Ta$_{3}$CN$_{2}$ (space group P-6m2), neutral C-site vacancy, 24-atom cell, from the pure elements by DFT (PBE) -> defect formation energy 2.1 eV
NaOH (space group Pbcm), neutral H interstitial, 24-atom cell, from the pure elements by SevenNet-l3i5 (machine-learned potential) -> defect formation energy 1.3 eV
GeSiO$_{4}$ (space group Cmmm), neutral Ge-site vacancy, under +1.6% of biaxial strain in the (001) plane ({001} on the underlying tetragonal axes), 24-atom cell, from the pure elements by DFT-LDA (remark: doubtful: it includes the strain energy of another functional's geometry) -> defect formation energy 10.7 eV
beta-beryllium oxide, neutral O-site vacancy, 32-atom cell, Be-rich by RPBE+D3 (remark: doubtful: it includes the strain energy of another functional's geometry) -> defect formation energy 1.9 eV
GeSi$_{7}$C$_{4}$ (space group P3m1), neutral Si-site vacancy (site 6 of 7), 36-atom cell, from the pure elements by MACE-MPA-0 (machine-learned potential) (remark: doubtful: it includes the strain energy of another functional's geometry) -> defect formation energy -1.0 eV
TaPtSe$_{4}$ (space group P-3m1), neutral native Pt interstitial, 24-atom cell, from the pure elements by PET-MAD-S 1.6 (machine-learned potential) (remark: doubtful: it includes the strain energy of another functional's geometry) -> defect formation energy 1.0 eV
δ3-molybdenum mononitride, neutral Mo-site vacancy (site 1 of 2), 32-atom cell, N-rich by vdW-DF-C09 (remark: doubtful: it includes the strain energy of another functional's geometry) -> defect formation energy 0.0 eV
B2 cobalt aluminide (space group Pm-3m), neutral antisite Co on the Al sublattice, 32-atom cell, Co-rich by DFT (PBE) -> defect formation energy 0.7 eV
ScGe$_{2}$NbO$_{8}$ (space group I-4), neutral antisite Nb on the Ge sublattice (site 1 of 2), 24-atom cell, from the pure elements by DFT-LDA (remark: doubtful: it includes the strain energy of another functional's geometry) -> defect formation energy -2.7 eV
HfZrSi2O8 (space group I-4m2), neutral Zr-on-Si antisite (site 2 of 2), 36-atom cell, from the pure elements by DFT (PBE) (remark: doubtful: it includes the strain energy of another functional's geometry) -> defect formation energy 1.9 eV
MgZnO2 (space group R-3m), neutral Zn vacancy, 32-atom cell, from the pure elements by DFT (PBEsol) -> defect formation energy 4.8 eV
CaMg$_{2}$As$_{2}$ (space group P-3m1), neutral antisite Ca on the Mg sublattice, 30-atom cell, from the pure elements by DFT (PBE) -> defect formation energy -0.2 eV
Sc$_{4}$Ir$_{7}$Si$_{6}$ (space group Im-3m), neutral Si-site vacancy, 34-atom cell, from the pure elements by DFT (PBEsol) -> defect formation energy 3.9 eV
NbCo$_{2}$ (space group Fd-3m), neutral antisite Nb on the Co sublattice, 24-atom cell, Co-rich by DFT (PBEsol) -> defect formation energy 1.4 eV
LaAl2Ge2 (space group P-3m1), neutral La vacancy, under -1.5% of biaxial strain in the (0001) plane, 45-atom cell, from the pure elements by PET-OMat-S (machine-learned potential) -> defect formation energy 2.7 eV
hexagonal close-packed ruthenium, neutral vacancy, 36-atom cell, from the pure elements by SevenNet-l3i5 (machine-learned potential) -> defect formation energy 1.6 eV
In$_{4}$P$_{2}$AsSb (space group Amm2), neutral antisite As on the In sublattice (next to 2 P and 2 Sb), 32-atom cell, from the pure elements by r2SCAN+D4 (remark: doubtful: it includes the strain energy of another functional's geometry) -> defect formation energy 1.7 eV
ScRuB (space group P31m), neutral B-site vacancy (9-fold site), 27-atom cell, from the pure elements by PET-OMat-S (machine-learned potential) -> defect formation energy 0.8 eV
Ga$_{4}$Se$_{3}$S (space group P3m1), neutral interstitial H atom, 32-atom cell, from the pure elements by PET-MAD-S 1.6+D3(BJ) (machine-learned potential) -> defect formation energy 1.0 eV
C15 Laves phase BaPd$_{2}$ (space group Fd-3m), neutral Ba-site vacancy, 24-atom cell, Pd-rich by PET-OMat-S (machine-learned potential) -> defect formation energy -0.4 eV
SnGeSeTe (space group R3m), neutral Sn vacancy, 28-atom cell, from the pure elements by rev-vdW-DF2 (remark: doubtful: it includes the strain energy of another functional's geometry) -> defect formation energy 1.4 eV
TaNbC (space group P3m1), neutral interstitial O atom, 27-atom cell, from the pure elements by DFT (PBEsol) -> defect formation energy -3.0 eV
WMoS$_{2}$Te$_{2}$ (space group P3m1), neutral antisite Mo on the W sublattice (next to 6 Te), 36-atom cell, from the pure elements by optB88-vdW (remark: doubtful: it includes the strain energy of another functional's geometry) -> defect formation energy -0.7 eV
InGaAsSb (space group Pmm2), neutral Sb-on-In antisite, 32-atom cell, from the pure elements by DFT-LDA (remark: doubtful: it includes the strain energy of another functional's geometry) -> defect formation energy 1.4 eV